Calculated properties

We ran WC on the Ta-Pd-Al compound TaPdAl [I4mm] and found that its formation energy is -0.54 eV per atom.

When cubic K2TiTeO6 [Fm-3m, no. 225] is calculated with MACE-MPA-0 (machine-learned potential), the formation energy is -2.02 eV per atom.

We ran WC on the La-Ru-Pt compound La$_2$Ru$_3$Pt [R-3m] (remark: doubtful: it includes the strain energy of another functional's geometry) and found that its formation energy is -0.38 eV per atom.

When V$_2$Ta$_2$GeSi [P4mm] is calculated with r2SCAN-L, the formation energy is -0.45 eV per atom.

We ran PBEsol on Mg$_6$ZrO$_8$ (magnesium zirconium oxide) [Fm-3m] and found that its formation energy is -2.84 eV per atom.

When the Ti-Mn-Al-Ga compound Ti$_2$Mn$_2$Al$_3$Ga [I4mm] is calculated with MACE-MPA-0 (machine-learned potential), the formation energy is -0.35 eV per atom.

We ran PBEsol on InRh$_2$NiC (indium rhodium nickel carbide) [P4/mmm] and found that its formation energy is -0.14 eV per atom.

We ran mBEEF on VSn$_2$Se$_6$ (vanadium tin selenide) [R-3] (remark: not the ground state; doubtful: it includes the strain energy of another functional's geometry) and found that its formation energy is -0.31 eV per atom.

We ran r²SCAN on CdZnO2 [P63/mmc] and found that its formation energy is -1.18 eV per atom.

When MgSrAsBr [P4/nmm] is calculated with optB88-vdW, the formation energy is -1.53 eV per atom.

We ran r²SCAN on Cd$_2$AsAt [I-42d] and found that its formation energy is -0.44 eV per atom.

When the Hf-Au-Al compound HfAuAl [P-62m] is calculated with SCAN (remark: doubtful: it includes the strain energy of another functional's geometry), the formation energy is -0.86 eV per atom.